MgCdZn<sub>2</sub>Sn<sub>2</sub>O<sub>8</sub> in C2/m; DFT (LDA); mixing enthalpy with respect to Imma MgZnSnO<sub>4</sub> and Imma CdZnSnO<sub>4</sub>: 9.601 meV/atom